First-principles data

Q: What does r²SCAN+rVV10 give for the etch step (*O)2SiF2 + SF4(g) → (*O)SiF3 + *OSF3 (SF4 breaking the Si-O back bond; once the site has reacted with 1 HF) on α-cristobalite SiO2(101) surface with 4.9 single silanols/nm² (lateral cell size: 1.63 nm²)?
A: The slab valence band maximum (VBM) including surface states, relative to vacuum, before reaction is -8.20 eV, the position of the slab's lowest empty level prior to reaction, with the vacuum level set to zero is -1.59 eV and the change in outward dipole moment per cell from the initial surface to the adsorbed products is -0.08 e Å.

Task: estimate the r²SCAN+rVV10 result for partially Br-substituted Si(100)-(2×1):H (one H per dimer atom, 1.7 H nm⁻² exchanged for Br) (in-plane supercell area: 1.18 nm2) (remark: this method missed its lab check on level shifts).
Answer: HOMO level of the slab relative to vacuum -5.60 eV and vacuum-aligned CBM energy of the slab -4.18 eV

Q: What does r²SCAN+rVV10 give for an inhibitor layer of benzoic acid (bound by PhCOOH + NH2* → C7H5O2* + NH3) on a-Si3N4 with 4.3 NH2/nm² and 4.3 NH/nm² (inhibitor coverage 0.9 nm⁻² (molecules), 1.16 nm² cell) (remark: one patch of a glass that a learned potential made; the slab has a lower form)?
A: The E_HOMO − E_vac of the slab is -4.47 eV and the slab CBM position on the absolute (vacuum) energy scale is -1.96 eV.

Q: What does r²SCAN+rVV10 give for hydroxylated monoclinic HfO2(-111), with 2.3 terminal OH and 2.3 bridging OH per nm², after replacing 3.1 OH per nm² by Cl (1.31 nm² cell)?
A: The HOMO level of the slab relative to vacuum is -7.19 eV and the vacuum-aligned CBM energy of the slab is -2.71 eV.